DFT results

Task: estimate the r²SCAN+rVV10 result for Pd(111) on CaZrO3(001) (orthorhombic perovskite structure).
Answer: interface spacing 1.91 Å

Task: estimate the r²SCAN result for B1 scandium nitride.
Answer: energy released on reaction with solid magnesium 0.00 eV per Mg atom and weight gain in the first step of magnesium uptake 0.0 %

Task: estimate the r²SCAN+rVV10 with HSE06 band edges result for an orthorhombic BaSi2O5(100)/orthorhombic Cu2HgSiSe4(010) heterostructure.
Answer: valence band offset (film relative to the substrate) -0.908 eV and conduction band offset (film relative to the substrate) 4.73 eV

Task: estimate the r²SCAN+rVV10 with HSE06 band edges result for a rhombohedral KLaTe2(11-20)/monoclinic Bi2Se3O10(110) heterostructure.
Answer: valence band offset (film relative to the substrate) 2.46 eV and conduction band offset (film relative to the substrate) -0.278 eV

Task: estimate the r²SCAN+rVV10 with HSE06 band edges result for a cubic Xe(110)/tetragonal CdSnAs2(110) heterostructure.
Answer: valence band offset (film relative to the substrate) -3.29 eV and conduction band offset (film relative to the substrate) 3.49 eV

Q: What does r²SCAN+rVV10 give for cubic Nb3Te(111) deposited on monoclinic MgGeO3(11-1) (remark: this method failed a lab check: work of separation)?
A: The ideal work of separation (W_sep) is 2.99 J m-2.

Task: estimate the r²SCAN+rVV10 with HSE06 band edges result for a hexagonal CdS(10-10)/monoclinic V2O5(001) heterostructure.
Answer: valence band offset (film relative to the substrate) 1.97 eV and conduction band offset (film relative to the substrate) 1.33 eV

Q: What does r²SCAN+rVV10 with HSE06 band edges give for a film of tetragonal Mo5Si3(110) on cubic AlP(110) (remark: this method failed a lab check: a barrier's change between two metals on one substrate)?
A: The φBn is 0.708 eV and the φBp is 1.56 eV.

Task: estimate the r²SCAN+rVV10 result for hexagonal Ga2 Ni1 Zr6 in P-62m, No. 189.
Answer: Wad on Zn(0001) (r²SCAN+rVV10) 2.91 J m-2 and Wad/W_coh with Zn(0001) (r²SCAN+rVV10) 2.444

Q: What does r²SCAN+rVV10 give for orthorhombic ZrSi2(010) deposited on cubic Gd2Ti2O7(100)?
A: The shortest nearest-neighbor distance across the interface is 2.23 Å and the interface dipole Δ is -0.0936 eV.

Q: What does r²SCAN+rVV10 give for Sb(0001) on CaF2(110) (fluorite structure)?
A: The interface spacing is 3.18 Å.

Q: What does dielectric-dependent PBE0 give for a-Al0.9In0.1O1.5 on a GaN substrate (remark: a learned potential made the glass)?
A: The computed gate dielectric bandgap is 6.05 eV.

Q: What does r²SCAN+rVV10 give for cubic Cr(100) deposited on tetragonal WSi2(001)?
A: The ideal work of separation (W_sep) is 4.03 J m-2, the shortest nearest-neighbor distance across the interface is 2.29 Å and the contact potential difference Φ(film) − Φ(substrate) is -0.804 eV.

Q: What does r²SCAN+rVV10 with HSE06 band edges give for a rhombohedral SnSb2Te4(0001)/rhombohedral MgTiO3(0001) heterostructure?
A: The valence band offset (film relative to the substrate) is 1.78 eV and the conduction band offset (film relative to the substrate) is -3.27 eV.

Task: estimate the r²SCAN with HSE06 band edges result for Gd3Si5 on top of CdTe(001) (remark: this method failed a lab check: a barrier's change between two contacts on one III–V crystal; this method failed a lab check: a barrier's change between two nitrides or other such compounds on Si or Ge; 4f levels left out).
Answer: φBn -0.0388 eV and φBp 1.28 eV

Task: estimate the r²SCAN+rVV10 with HSE06 band edges result for a cubic CuBr(100)/tetragonal Cu2ZnSnS4(100) heterostructure.
Answer: valence band offset (film relative to the substrate) 0.151 eV and conduction band offset (film relative to the substrate) 1.01 eV

Q: What does r²SCAN+rVV10 give for orthorhombic ZrSi2(010) deposited on hexagonal MoTe2(0001) (remark: this method failed a lab check: work of separation)?
A: The ideal work of separation (W_sep) is 1.24 J m-2.

Task: estimate the r²SCAN+rVV10 result for P21/m TaSe3(10-1) on I41/amd LuPO4(100) (remark: this method failed a lab check: work of separation).
Answer: ideal work of separation (W_sep) 0.323 J m-2

Task: estimate the r²SCAN+rVV10 result for cubic Rb2Se(110) deposited on cubic BeTe(110).
Answer: ideal work of separation (W_sep) 0.560 J m-2, shortest nearest-neighbor distance across the interface 2.17 Å and interface dipole Δ -2.77 eV

Q: What does r²SCAN with HSE06 band edges give for K on top of InAs(100) (remark: this method failed a lab check: a barrier's change between two contacts on one III–V crystal; this method failed a lab check: a barrier's change between two nitrides or other such compounds on Si or Ge)?
A: The φBn is -0.647 eV and the φBp is 0.896 eV.

Q: What does r²SCAN+rVV10 give for CuZn(110)/ML phosphorene?
A: The unrelaxed work of separation W_sep is 1.01 J m-2, the interface distance d is 2.50 Å, the work function Φ of the contact is 4.70 eV and the change in E_vac after adding the 2D layer is 0.000716 eV.

Q: What does r²SCAN+rVV10 give for tetragonal SrHCl(001) deposited on cubic SrTiO3(100), fit 4?
A: The ideal work of separation (W_sep) is 0.306 J m-2, the shortest nearest-neighbor distance across the interface is 2.89 Å and the interface dipole Δ is -0.161 eV.

Task: estimate the r²SCAN+rVV10 result for Fm-3m Xe(100) on P4/mmm K2PtCl4(001).
Answer: ideal work of separation (W_sep) 0.114 J m-2, shortest nearest-neighbor distance across the interface 3.60 Å and interface dipole Δ 0.261 eV

Task: estimate the HSE06 with r²SCAN's spin-orbit shift result for the WSi2N4/SnSb2Te4 vdW heterojunction.
Answer: computed Eg(bottom layer) 0.585 eV and computed Eg(top layer) 2.73 eV

Task: estimate the r²SCAN result for hexagonal Ag2 Mg1 Sr1 in P63/mmc, No. 194.
Answer: r2SCAN work of adhesion to Mg(0001) 1.22 J m-2 and adhesion-to-cohesion ratio for contact with magnesium (0001) at the r²SCAN level 0.998

Q: What does r²SCAN+rVV10 with HSE06 band edges give for Pnma NiGe(001) on P-4m2 Si3Ge(210) [diamond structure (310)] (remark: this method failed a lab check: a barrier's change between two metals on one substrate)?
A: The φBn is 0.536 eV and the φBp is 0.289 eV.

Task: estimate the r²SCAN with HSE06 band edges result for the interface between MnSi and a-Al2O3 (remark: a learned potential made the glass; doubtful).
Answer: φBp 3.89 eV

Q: What does r²SCAN with HSE06 band edges give for VSi2 on BP(001) (remark: this method failed a lab check: a barrier's change between two contacts on one III–V crystal; this method failed a lab check: a barrier's change between two nitrides or other such compounds on Si or Ge)?
A: The φBn is 1.10 eV and the φBp is 0.844 eV.

Task: estimate the r²SCAN+rVV10 result for orthorhombic P(010) deposited on cubic LaAlO3(110).
Answer: ideal work of separation (W_sep) 0.412 J m-2, shortest nearest-neighbor distance across the interface 2.77 Å and interface dipole Δ -0.0237 eV

Q: What does r²SCAN+rVV10 with HSE06 band edges give for a hexagonal WS2(0001)/tetragonal CuInSe2(110) heterostructure?
A: The valence band offset (film relative to the substrate) is 0.0734 eV and the conduction band offset (film relative to the substrate) is 0.836 eV.

Task: estimate the r²SCAN result for tetragonal Fe2 Si2 Y1 in I4/mmm, No. 139.
Answer: D_calc 5.47 g/cm^3, energy relative to competing phases -33 meV per atom, cohesive energy of the solid 5.14 eV per atom and DOS at EF 0.27 per eV per atom

Q: What does r²SCAN+rVV10 with HSE06 band edges give for a film of cubic Ni3Si(110) on tetragonal CuBS2(101) (remark: this method failed a lab check: a barrier's change between two metals on one substrate)?
A: The φBn is 1.82 eV and the φBp is 0.921 eV.